Simulation summary

## the gas-phase reaction Pt(CO)3(SMe2) → Pt(CO)2(SMe2) + CO
CCSD(T)//PBE0-D3(BJ) results
remark: not checked against measurements
bond dissociation enthalpy at 298 K: 49.3 kJ/mol